First-principles data

* MgIn2O4 (P4122): DFT-r2SCAN formation energy from the elements -2.2 eV per atom
* CaMg2As2 (P-3m1): G₀W₀@r2SCAN (with r2SCAN's spin-orbit coupling added) computed lowest direct G₀W₀ quasiparticle gap including SOC 2.86 eV, computed difference between the direct and fundamental band gaps (G0W0+SOC) 0.44 eV
* monoclinic CuSn₂As₃ (Cc, no. 9): DFT-r2SCAN modulus of elasticity in shear 33 GPa, E 83 GPa
* rhombohedral In₂(CN₂)₃ (R-3c, no. 167): DFT-HSE06 total magnetic moment per atom 0.0 μ_B/atom
* monoclinic TmAgMo₂O₈ (P2/c, no. 13), (010) surface: HSE06, as a correction to r2SCAN (remark: 4f levels left out) ionization energy (HSE06) 8.22 eV, electron affinity (EA) from the HSE06 hybrid functional 5.44 eV
* GaN: DD-RSH-CAM with spin-orbit coupling computed Eg^dir − Eg (DD-RSH-CAM) 0.00 eV
* cubic TiTaRe₂ (Fm-3m, no. 225), (110) surface: DFT-r2SCAN electron work function 4.7 eV
* orthorhombic Hf₃CuO (Cmcm, no. 63), (130) surface: DFT-r2SCAN (remark: on (130), with the saddle 1.92 eV below the gas) r2SCAN N₂(g) dissociative chemisorption barrier 0.00 eV
* Ba3In2O5F2 (I4/mmm): DFT-HSE06 computed Eg (direct) 4.30 eV, computed band gap including spin-orbit coupling 3.21 eV
* CdTe, (100) surface: r2SCAN+rVV10 (remark: may be polar) E_surf 1.3 J/m²
* orthorhombic Zr₃GaC (Cmcm, no. 63), (011) surface: DFT-PBEsol electron work function 3.6 eV
* AlB2-type MnB2 (P6/mmm), (10-11) surface: DFT-r2SCAN electron work function 4.8 eV [expt.: MnB2 (P6/mmm): work function 4.14 eV (probably effective work function, thermionic emission)]